normal Al-O bond in the near-interface region of Al2O3 on As-terminated In0.5Ga0.5As(001), 1.0 Å into the amorphous Al2O3 from interface 1, the upper As-terminated (001) face of In0.5Ga0.5As against Al2O3, total charge 0, reaction: Al-O + HCl → Al-Cl + H-O by r²SCAN + harmonic transition-state theory (remark: one path at one site in one model; the bonds that change differ from those named; an end point may not be fully relaxed; more than one step, with one saddle converged; only H's modes are counted; no tunnelling; not checked against measurements) => H/D KIE for the reverse step at 125 °C 4.7, H/D KIE for the reverse step at 400 °C 2.6
an O vacancy near the interface of amorphous HfO2 on amorphous SiO2 (model 2), 1.2 Å into the amorphous SiO2 from interface 1, total charge 0, reaction: Si-Si + H2 → Si-H + H-Si by r²SCAN + harmonic transition-state theory (remark: one path at one site in one model; an end point may not be fully relaxed; may include a change elsewhere in the stack; the products have a lower arrangement; only H's modes are counted; no tunnelling; not checked against measurements) => H/D KIE for the reverse step at 125 °C 2.6, H/D KIE for the reverse step at 400 °C 1.9
normal Si–Si bond in the vicinity of the Si(001)-SiO2 interface (model no. 2), 1.9 Å into the Si from interface 1, total charge 0, reaction: Si-Si + HF → Si-F + H-Si by r²SCAN + harmonic transition-state theory (remark: one path at one site in one model; an end point may not be fully relaxed; only H's modes are counted; no tunnelling; not checked against measurements) => H/D KIE for the reverse step at 125 °C 2.2, H/D KIE for the reverse step at 400 °C 1.7
near-interface O vacancy at SiO2 on fully relaxed Si0.25Ge0.75(001), 0.1 Å into the Si0.25Ge0.75 from interface 1, total charge +1, reaction: Si-H-Si → Si-Si + H on a nearby anion by r²SCAN + harmonic transition-state theory (remark: one path at one site in one model; the products have a lower arrangement; only H's modes are counted; no tunnelling; not checked against measurements) => H/D KIE for the reverse step at 125 °C 3.6, H/D KIE for the reverse step at 400 °C 2.2
dangling bond of N3≡Ga• type near the GaN(1-100)/SiO2 interface, 0.7 Å into the GaN from interface 2, total charge +1, reaction: Ga-H + H on an anion → bare Ga + H2 by r²SCAN + harmonic transition-state theory (remark: one path at one site in one model; only H's modes are counted; no tunnelling; not checked against measurements) => H/D KIE for the reverse step at 125 °C 2.1, H/D KIE for the reverse step at 400 °C 2.0